Calculated properties

crystal, symmetry, system, functional, remark, result
Hf2ZrS4Se2, P3m1, "bromine dopant on a selenium site (next to 3 Hf), 1 in 8", r²SCAN+rVV10, doubtful: it includes the strain energy of another functional's geometry, substitutional energy -0.07 eV
Sc4Co2Cu, R-3m, "(0001) slab, 21.1 Å film", hybrid DFT (HSE06), -, calculated energy band gap 0.00 eV
Hf6VZn5, Cmmm, -, DFT (PBEsol), -, longitudinal sound velocity vl (polycrystalline) 3.990 km/s; vt (polycrystal) 1.950 km/s; Debye temperature from elastic constants 251.9 K
Sc3FeGa3Sn2, P-62m, -, r²SCAN+rVV10, -, average DOS within approximately ±0.2 eV of the Fermi level 0.200 states/eV per atom
MgCu3Zn9, P-1, "neutral vacancy on the zinc sublattice (14-fold site), 26-atom cell, from the pure elements", r²SCAN+D3(BJ), -, formation energy 0.60 eV
SrCa4Au2, P21/m, -, MACE-MPA-0 (machine-learned potential), -, E_f -0.50 eV per atom
Li2BaO2, P-3m1, -, DFT (r2SCAN), -, calculated energy band gap 3.65 eV
CoCuAl, F-43m, "Pt substituting for Cu, 1 in 8", PBEsol+DMFT, -, maximum PM-phase persistent d-shell moment 0.603 μ_B; largest instantaneous d-shell magnetic moment 1.533 μ_B
Nb, Fd-3m, "(111) slab, 15.4 Å film", DFT (PBEsol), doubtful, average DOS within approximately ±0.2 eV of the Fermi level 0.937 states/eV per atom
Nb7AlB6, P-1, close pair, DFT (r2SCAN), -, minimum Al–Al separation 2.298 Å
Sn4S4Se3Te, Cm, "bismuth dopant on a tin site (site 3 of 3), 1 in 8", MS0, doubtful: it includes the strain energy of another functional's geometry, substitutional energy 1.05 eV
AuGa, Pnma, -, DFT (r2SCAN), -, E_f -0.22 eV per atom
Ag2CdSnSSe3, Cm, "Te substituting for Se (site 2 of 2), 1 in 12", hybrid DFT (HSE06), -, substitutional energy 0.36 eV
Ag6Al, C2/m, -, vdW-DF2, -, average DOS within approximately ±0.2 eV of the Fermi level 0.272 states/eV per atom
SrCa2MgAu4, R-3m, "(10-10) slab, 7.2 Å film", r²SCAN+D3(BJ)-ATM, doubtful, average DOS within approximately ±0.2 eV of the Fermi level 0.521 states/eV per atom
Ba2NiP, R3m, "(11-20) slab, 8.2 Å film", mBEEF, -, work function Φ 2.30 eV
YNiP2, I-4m2, "(100) slab, 9.4 Å film", DFT (PBEsol), -, surface formation energy 1.76 J/m2
VRuGa, I4mm, "(100) surface, 10.5 Å film", r²SCAN+SOC, doubtful: it includes the strain energy of another functional's geometry, surface formation energy 2.43 J/m2
Ti3AlO, Cmcm, "(110) slab, 8.7 Å film", DFT (r2SCAN), -, surface formation energy 2.22 J/m2
Mo4GaGeC2, P-6m2, "(11-20) surface, 7.7 Å film", HISS, -, calculated energy band gap 0.00 eV
GeAsSe, C2/m, "freestanding sheet, 2 layers", HSE06+D3, -, cleavage energy 0.26 J/m2
Pt2Cu3Al4, P2/m, "neutral vacancy on the copper sublattice (next to 5 Al, 2 Cu and 3 Pt), 36-atom cell", hybrid DFT (HSE06), -, average DOS within approximately ±0.4 eV of the Fermi level 0.299 states/eV per atom
Ti2IrPdCu2Al2, P-4m2, "Au substituting for Pd, 1 in 4", DFT (r2SCAN), -, substitutional energy 0.56 eV
TiMoMn4, F-43m, "neutral Ti vacancy, 24-atom cell", DFT (r2SCAN), -, average DOS within approximately ±0.4 eV of the Fermi level 1.265 states/eV per atom